Sn7Au2Ni4 (space group No. 12) by r²SCAN → mean Ni Bader volume 14.1 Å3, mean Au Bader volume 23.9 Å3, mean Sn Bader volume 21.0 Å3
germanium monoselenide (space group No. 59) by r²SCAN → mean Ge Bader volume 19.4 Å3, mean Se Bader volume 28.1 Å3
PtPd3Ba4 (space group No. 25) by r²SCAN → mean Ba Bader volume 28.7 Å3, mean Pd Bader volume 31.4 Å3, mean Pt Bader volume 33.4 Å3
SnK4SiS6 (space group No. 1) by r2SCAN+rVV10 → mean K Bader volume 21.9 Å3, mean Sn Bader volume 18.8 Å3, mean Si Bader volume 6.0 Å3, mean S Bader volume 37.2 Å3
Pd3LaSi (space group No. 99) by r²SCAN → mean La Bader volume 20.8 Å3, mean Pd Bader volume 20.1 Å3, mean Si Bader volume 12.9 Å3
PtPd2Rh2 (space group No. 63) by r²SCAN → mean Rh Bader volume 13.6 Å3, mean Pd Bader volume 14.7 Å3, mean Pt Bader volume 16.1 Å3
SnFrSbTe3 (space group No. 11) by r2SCAN+rVV10 → mean Fr Bader volume 44.4 Å3, mean Sn Bader volume 27.6 Å3, mean Sb Bader volume 24.7 Å3, mean Te Bader volume 46.0 Å3
RhNiCoCr (space group No. 47) by r²SCAN → mean Cr Bader volume 9.9 Å3, mean Co Bader volume 11.2 Å3, mean Ni Bader volume 11.7 Å3, mean Rh Bader volume 15.7 Å3
RbHC4O4Cl6 (space group No. 15) by r2SCAN+rVV10 → mean Rb Bader volume 25.3 Å3, mean H Bader volume 1.2 Å3, mean C Bader volume 5.3 Å3, mean O Bader volume 16.0 Å3, mean Cl Bader volume 28.9 Å3
Co4La8Ca (space group No. 12) by r²SCAN → mean Ca Bader volume 46.1 Å3, mean La Bader volume 33.0 Å3, mean Co Bader volume 26.4 Å3
Cd3PrP3 (space group No. 194) by r²SCAN → mean Pr Bader volume 20.5 Å3, mean Cd Bader volume 21.6 Å3, mean P Bader volume 28.0 Å3
BaIn3Sn (space group Cmcm) by r²SCAN → mean Ba Bader volume 30.9 Å3, mean In Bader volume 30.1 Å3, mean Sn Bader volume 34.5 Å3
Os2YbP2 (space group No. 139) by r²SCAN → mean Yb Bader volume 14.3 Å3, mean Os Bader volume 17.6 Å3, mean P Bader volume 14.5 Å3
Mg3Rh4Al (space group P4/mmm) by r²SCAN → mean Mg Bader volume 5.1 Å3, mean Rh Bader volume 23.5 Å3, mean Al Bader volume 5.5 Å3
Sn2VNb4 (space group No. 166) by r²SCAN → mean Nb Bader volume 17.6 Å3, mean V Bader volume 13.5 Å3, mean Sn Bader volume 22.9 Å3
CrBeEr3S7 (space group No. 173) by r²SCAN → mean Er Bader volume 14.9 Å3, mean Be Bader volume 2.0 Å3, mean Cr Bader volume 9.3 Å3, mean S Bader volume 25.4 Å3
AuSrLiS2 (space group No. 13) by r²SCAN → mean Li Bader volume 3.9 Å3, mean Sr Bader volume 19.0 Å3, mean Au Bader volume 28.5 Å3, mean S Bader volume 31.2 Å3
PaCa2K3Te6 (space group No. 12) by r2SCAN+rVV10 → mean K Bader volume 22.4 Å3, mean Ca Bader volume 14.9 Å3, mean Pa Bader volume 22.2 Å3, mean Te Bader volume 51.8 Å3
Ti3In2Al (space group P4/mmm) by r²SCAN → mean Ti Bader volume 13.7 Å3, mean In Bader volume 24.0 Å3, mean Al Bader volume 19.5 Å3
Fe15Mn2Sc2 (space group No. 166) by r²SCAN → mean Sc Bader volume 11.4 Å3, mean Mn Bader volume 12.9 Å3, mean Fe Bader volume 13.8 Å3
RuNaCl6 (space group No. 166) by r2SCAN+rVV10 → mean Na Bader volume 11.0 Å3, mean Ru Bader volume 11.8 Å3, mean Cl Bader volume 33.0 Å3
NbBa2N3 (space group No. 64) by r²SCAN → mean Ba Bader volume 26.2 Å3, mean Nb Bader volume 12.1 Å3, mean N Bader volume 19.1 Å3
Fe4YB (space group No. 191) by r²SCAN → mean Y Bader volume 14.3 Å3, mean Fe Bader volume 13.6 Å3, mean B Bader volume 9.9 Å3
At2Br (space group No. 5) by r2SCAN+rVV10 → mean At Bader volume 44.1 Å3, mean Br Bader volume 36.7 Å3
Na7O6P (space group No. 72) by r²SCAN → mean Na Bader volume 9.3 Å3, mean P Bader volume 2.9 Å3, mean O Bader volume 20.7 Å3
Al8Cr4Lu (space group No. 139) by r²SCAN → mean Lu Bader volume 15.8 Å3, mean Cr Bader volume 16.8 Å3, mean Al Bader volume 15.6 Å3
Na8Cu5O10 (space group Cm) by r²SCAN → mean Na Bader volume 8.8 Å3, mean Cu Bader volume 13.7 Å3, mean O Bader volume 16.1 Å3
PaPb2Rb3S6 (space group No. 12) by r2SCAN+rVV10 → mean Rb Bader volume 28.0 Å3, mean Pb Bader volume 25.3 Å3, mean Pa Bader volume 19.0 Å3, mean S Bader volume 32.5 Å3
NiCa3P4 (space group No. 71) by r²SCAN → mean Ca Bader volume 14.0 Å3, mean Ni Bader volume 16.1 Å3, mean P Bader volume 27.1 Å3
ScB3O6 (space group No. 5) by r²SCAN → mean Sc Bader volume 9.3 Å3, mean B Bader volume 1.5 Å3, mean O Bader volume 16.7 Å3
Np (space group Pnma) by r²SCAN → mean Np Bader volume 18.2 Å3
SnK2GeCl6 (space group No. 146) by r2SCAN+rVV10 → mean K Bader volume 22.2 Å3, mean Sn Bader volume 23.9 Å3, mean Ge Bader volume 18.1 Å3, mean Cl Bader volume 35.7 Å3